Gd0.25La1.75O3 (P-3m1, trigonal), chemically disordered alloy | DFT (r2SCAN) | mean nearest neighbour distances (La–O) 2.53 Å | mean nearest neighbour distances (Gd–O) 2.46 Å
hexagonal nickel nitride, dilute-limit Ag incorporation | DFT (r2SCAN) (remark: it replaces Ni; with a chemical potential of 0.0 eV for the replaced atom) | heat of solution from its element 1.51 eV
YAlTeO6 (P-31c, trigonal), tellurium antisite on the aluminum site (Te_{Al}) | r²SCAN with HSE06 band edges (remark: further charges may be stable) | emission width at 300 K (hole capture at charge +2) 0.86 eV
w-aluminum nitride, boron–vacancy defect pair (B_{Al}–V_{N}) | hybrid DFT (HSE06) (remark: B_Al–v_N can rearrange into a lower defect; shallow levels aren't counted) | highest stable charge 3 e
ordered SrSe0.25S0.75 (C2/m, monoclinic), substitutional nitrogen impurity at the selenium site (N_{Se}) | r²SCAN+rVV10 with HSE06 band edges | emission width at 300 K (electron capture at charge 0) 0.46 eV
zinc-blende Si0.5Ge0.5 (F-43m, cubic), antimony–vacancy defect pair (Sb_{Si}–V_{Si}), ordered alloy structure | hybrid DFT (HSE06) (remark: Sb_Si–v_Si(-2) can rearrange into a lower defect; Sb_Si–v_Si can rearrange into a lower defect) | binding energy (positive if they attract) (Fermi level at the conduction band's bottom) 1.10 eV
U2Ti (P6/mmm, hexagonal), (10-10) surface plane, terminated by a half-occupied layer of Ti over U | DFT (r2SCAN) | work function 3.5 eV
TbRh2B2C (I4/mmm), (112) surface, ending in B over TbRh2C | DFT (r2SCAN) | tensile surface stress averaged over directions 1.3 N/m
Sc0.5Np0.5N (Fm-3m), random alloy | DFT (r2SCAN) | mean nearest neighbour distances (Sc–N) 2.32 Å | mean nearest neighbour distances (Np–N) 2.42 Å
rock-salt magnesium oxide, interstitial nickel diffusion, neutral charge state | CCSD(T) embedded in RPA+ (remark: this method missed its lab check) | migration barrier (in all three dimensions) 0.48 eV
YTa0.35Nb0.65O4 (C2/c, monoclinic), chemically disordered alloy | DFT (r2SCAN) | energy of formation -3.5 eV/atom
C2H4CuN8O2 (P-1), (10-1) surface, ending in H over N | r²SCAN+rVV10 | tensile surface stress averaged over directions 0.0 N/m